Calculated properties

triclinic Ti₅Mn₃Y₃Ca₅O₂₄ in P1
functional: r2SCAN+U
formation energy: -3.29 eV/atom

tetragonal Ga₄InCa₅ in P4/mmm
functional: r2SCAN meta-GGA
nearest neighbours (Ca–Ga): 3.16 Å
nearest neighbours (Ca–In): 3.31 Å

orthorhombic RuBr₂Cl₂ in Cmmm
functional: r2SCAN+rVV10
mean Bader basin volume (Ru): 13.5 Å³
mean Bader basin volume (Br): 28.4 Å³
mean Bader basin volume (Cl): 27.4 Å³

tetragonal IrBa₂N in P4/mmm
functional: r2SCAN+rVV10
mean interband ε2 from 800 to 2500 nm: 11

hexagonal Zn₃Rh₂Sr in P6/mmm
functional: r2SCAN meta-GGA
electrons per atom (filled shells, Rh 4d): 8.9
band centre from the Fermi level (filled shells, Rh 4d): -1.86 eV
electrons per atom (filled shells, Zn 3d): 10
band centre from the Fermi level (filled shells, Zn 3d): -7.07 eV

orthorhombic Cr₂VSi in Ama2
functional: r2SCAN meta-GGA
states at the Fermi level: 0.56 per eV per atom

monoclinic TiMnTlTe₃ in P2₁/m
functional: HSE06 hybrid DFT
calculated least direct gap: 1.13 eV
calculated band gap with spin-orbit coupling: 1.00 eV

tetragonal Al₂Pt₉Pd in P4/mmm
functional: r2SCAN meta-GGA
electrons per atom (filled shells, Pd 4d): 9.2
band centre from the Fermi level (filled shells, Pd 4d): -2.78 eV
electrons per atom (filled shells, Pt 5d): 9.0
band centre from the Fermi level (filled shells, Pt 5d): -3.57 eV
electrons per atom (filled shells, Al 3p): 2.1
band centre from the Fermi level (filled shells, Al 3p): -5.15 eV

trigonal Cr₅Se₆S₂ in P3̄m1
functional: HSE06 hybrid DFT
calculated band gap: 0.00 eV

hexagonal Bi₂Zr₆Hf in P6̄2m
functional: r2SCAN meta-GGA
electrons per atom (filled shells, Bi 6p): 3.7
band centre from the Fermi level (filled shells, Bi 6p): -3.58 eV

Tl2UTe3O12 in R-3m
functional: r2SCAN meta-GGA
nearest neighbours (Te–O): 1.93 Å
nearest neighbours (U–O): 2.14 Å
nearest neighbours (Tl–O): 3.09 Å

La4RhInGe4 in C2/m
functional: r2SCAN meta-GGA
states at the Fermi level: 0.53 per eV per atom